Calculated properties

With HSE06-D3(BJ)//r2SCAN+rVV10, we obtain for the reaction O-H* + Si2Cl6 → O-SiCl3* + SiHCl3 (first ligand exchange; SiCl3 = trichlorosilyl) on a-SiO2 at a surface coverage of 4.1 OH/nm² (1.45 nm² cell) (remark: one patch of a glass that a learned potential made) a theoretical HOMO–LUMO gap of the thin slab before reaction (including surface states) of 7.32 eV, a vacuum-aligned highest occupied eigenvalue of the initial slab of -9.09 eV, a vacuum-referenced LUMO level of the slab prior to the reaction of -1.78 eV, a theoretical band gap of the thin slab at the transition state (surface states included) of 4.64 eV, a theoretical thin-slab band gap including surface states after the reaction and removal of any gaseous product of 7.32 eV and an E_HOMO (slab, vs. vacuum, after reaction, any gas product removed) of -9.26 eV.